At the r2SCAN level, Si3C [R-3m] shows a lattice constant a of 3.429 Å and a lattice constant c of 34.92 Å.

At the r2SCAN level, Ti2TaNbRu4 intermetallic [R-3m] shows a lattice constant a of 4.407 Å and a lattice constant c of 21.61 Å.